DFT results

## NbPd (No. 129)
PBEsol+SOC results
calculated band gap: 0.00 eV

## Si7Ge9 (P3m1)
r²SCAN+rVV10 results
calculated band gap: 0.40 eV

## ordered Ta0.5Nb0.5Co2Al3 (No. 139)
AM05 results
calculated band gap: 0.00 eV

## AsNS2F6 (No. 12), at 1.5 gigapascals
r²SCAN+rVV10 results
calculated band gap: 2.47 eV

## NaMgTeI (P3m1)
DD-r²SCANH results
calculated band gap: 4.33 eV

## ordered K2Si0.5Ge0.5P2 (No. 23), uniaxial [001] strain of +1%
HISS results
calculated band gap: 2.13 eV

## Ga6Si5 (No. 167)
HSE06 results
calculated band gap: 0.72 eV

## Mg2GaPN4 (No. 31)
HSE06 results
calculated band gap: 4.06 eV

## VSeCl (No. 12), keeping the VSCl lattice
HSE06+D3(BJ) results
remark: doubtful: the run may have ended in a false, metastable or unconverged electronic or spin state
calculated band gap: 0.00 eV

## K2PtS2 (Immm)
OFR2 results
calculated band gap: 1.27 eV

## AlNiP (P4/nmm)
OFR2 results
calculated band gap: 0.00 eV

## BaCaAsBr (No. 166), keeping the BaCaSbBr lattice
HSE06 results
calculated band gap: 2.57 eV